Computed values

formula, symmetry, case, functional, result
MnFe2Al3, -, "(101) slab, parent-cubic {310} orientation, with a thickness of about 8 Å", PBEsol, density of states within about 0.2 eV of the Fermi energy 1.082 states/eV per atom; highest spin magnetic moment among all atomic sites 2.698 μB
ScTiIr, -, "(001) slab, with a thickness of about 8 Å, orientation given in the ordered crystal's own axes", EV93, density of states within about 0.2 eV of the Fermi energy 1.112 states/eV per atom
Pt3Pd2, -, "(110) film, about 8 Å thick ({100} on the underlying cubic axes), with Ni for the outermost Pd", PBEsol, density of states within about 0.2 eV of the Fermi energy 1.862 states/eV per atom; spin polarization around the Fermi energy -18.81 %; highest spin magnetic moment among all atomic sites 0.796 μB
(010) HfPdSi2 surface, "Pmc21, no. 26", 13.9 Å thick film, EV93, density of states within about 0.2 eV of the Fermi energy 0.600 states/eV per atom